DFT results

| crystal | symmetry | method | bare intraband plasma frequency ħω_p [eV] | smallest principal Drude plasma energy ħω_p [eV] | lowest plasmon frequency [eV] | LSPR quality factor −ε′/ε″ (λ = 633 nm) | solar absorptance of an opaque sample [%] | visible light transmission (VLT) through a 10 nm film [%] |
|---|---|---|---|---|---|---|---|---|
| monoclinic MgAg5Ga6 | C2/m | r2SCAN meta-GGA | 7.35 | 6.26 | 11.81 | 1.1 | 20 | 21 |